Simulation summary

At the r2SCAN level, K<sub>2</sub>PbGeO<sub>4</sub> (Pmn2<sub>1</sub>) shows a r2SCAN band gap without spin-orbit coupling of 3.67 eV.